First-principles data

At the HSE06 on r²SCAN geometries level, a Ga atom (bonded to 4 O at 1.82 to 1.92 Å) in amorphous 1:3:2 indium-gallium-zinc oxide (pristine structure from quench run 1) (remark: such values missed their lab check; a learned potential made the glass) shows a ⁷¹Ga quadrupole coupling C_Q (eQV_zz/h) of -16.3 MHz.
At the HSE06 on r²SCAN geometries level, a Ga atom (bonded to 5 O; 2.84 Å from the defect) at interstitial H (charge -1; as H on metal; nearest metals Ga at 1.6 Å, Ga at 2.0 Å, Ga at 2.7 Å, Ga at 2.8 Å and Ga at 3.2 Å) in Ga2O3 in the amorphous phase (remark: such values missed their lab check; a learned potential made the glass; usually not the lowest form at this charge) shows a ⁷¹Ga quadrupole coupling C_Q (eQV_zz/h) of 17.7 MHz.
According to LAK on r²SCAN geometries, a Ga atom (bonded to 4 O; 3.99 Å from the defect) at an O vacancy holding one H (charge +1; as H on metal; the missing O was bonded to 1 In, 1 Ga and 1 Zn; nearest metals Ga at 1.8 Å, Zn at 2.1 Å, In at 2.4 Å, Zn at 3.0 Å and Ga at 3.5 Å) in InGaZnO4 in the amorphous phase (remark: such values missed their lab check; a learned potential made the glass; includes a lasting rearrangement of the glass; the sign means little, as η is near 1) has a ⁷¹Ga quadrupole coupling C_Q (eQV_zz/h) of -6.0 MHz.
At the r²SCAN level, a Ga atom (neighbours O at 1.88, 1.93, 2.00 and 2.16 Å; H at 1.55 Å; nearest metal Ga at 2.83 Å; 1.55 Å from the defect) at an O vacancy holding two H (charge +2; as one H on metal and a hydroxyl; the missing O was bonded to 3 Ga; nearest metals Ga at 2.0 Å, Ga at 2.2 Å, Ga at 2.6 Å, Ga at 3.2 Å and Ga at 3.4 Å) in amorphous In-Ga oxide (In:Ga = 1:5) (remark: such values missed their lab check; a learned potential made the glass) shows a ⁷¹Ga quadrupole coupling C_Q (eQV_zz/h) of -39.5 MHz and a η_Q of 0.31.
According to HSE06 on r²SCAN geometries, a Ga atom (bonded to 5 O; to 6 O without the defect; 3.99 Å from the defect) at an O vacancy holding one H (charge +1; as H on metal; the missing O was bonded to 3 Ga; nearest metals Ga at 1.9 Å, Ga at 2.3 Å, Ga at 2.3 Å, Zn at 2.5 Å and Ga at 3.4 Å) in amorphous In-Ga-Zn oxide (In:Ga:Zn = 1:2:1) (remark: such values missed their lab check; a learned potential made the glass) has a ⁷¹Ga quadrupole coupling C_Q (eQV_zz/h) of 21.9 MHz.
At the LAK on r²SCAN geometries level, a Ga atom (bonded to 4 O; 3.11 Å from the defect) at interstitial H (charge +1; as a hydroxyl; nearest metals In at 2.6 Å, In at 2.8 Å, In at 2.9 Å, In at 3.0 Å and Ga at 3.1 Å) in amorphous In-Ga-Zn oxide (In:Ga:Zn = 2:2:1) (remark: such values missed their lab check; a learned potential made the glass; the sign means little, as η is near 1) shows a ⁷¹Ga quadrupole coupling C_Q (eQV_zz/h) of -10.5 MHz.
According to LAK on r²SCAN geometries, a Ga atom (bonded to 5 O at 1.83 to 2.15 Å) in amorphous 1:4:1 indium-gallium-zinc oxide (pristine structure from quench run 2) (remark: such values missed their lab check; a learned potential made the glass) has a ⁷¹Ga quadrupole coupling C_Q (eQV_zz/h) of 18.7 MHz.
According to r²SCAN, a Ga atom (neighbours O at 1.85, 1.86 and 1.88 Å; H at 1.69 and 1.76 Å; nearest metal Ga at 2.86 Å; 1.64 Å from the defect) at an O vacancy holding two H (charge 0; as two H on metals; the missing O was bonded to 3 Ga; nearest metals Ga at 1.6 Å, Ga at 2.0 Å, Ga at 2.1 Å, Ga at 3.5 Å and Ga at 3.5 Å) in amorphous Ga-Zn mixed oxide with a molar Ga-to-Zn ratio of 5:1 (remark: such values missed their lab check; a learned potential made the glass) has a ⁷¹Ga quadrupole coupling C_Q (eQV_zz/h) of -11.1 MHz and a η_Q of 0.55.
At the r²SCAN level, a Ga atom (bonded to 4 O; 3.37 Å from the defect) at an O vacancy holding one H (charge -1; as H on metal; the missing O was bonded to 1 In and 2 Ga; nearest metals Ga at 2.0 Å, In at 2.1 Å, Ga at 2.2 Å, Ga at 2.6 Å and Ga at 3.4 Å) in amorphous In-Ga-Zn oxide (In:Ga:Zn = 2:3:1) (remark: such values missed their lab check; a learned potential made the glass; it may ionize in a larger cell; metals trap two of the electrons, and in HSE06 such forms are almost never as stable as charge +1) shows a ⁷¹Ga quadrupole coupling C_Q (eQV_zz/h) of -8.9 MHz and a η_Q of 0.60.